formula  system  method  remark  NQCC C_Q for ¹⁷O [MHz]
low-density a-InGaZnO4 (ρ = 5.24 g/cm³)  O atom (bonded to 1 In and 2 Ga; 3.26 Å from the defect) at an O vacancy (charge +2; the missing O was bonded to 2 Ga and 2 Zn; nearest metals Zn at 1.8 Å, Zn at 2.5 Å, Ga at 2.5 Å, Ga at 2.6 Å and Zn at 3.5 Å)  HSE06 on r²SCAN geometries  such values missed their lab check; a learned potential made the glass; includes a lasting rearrangement of the glass  5.71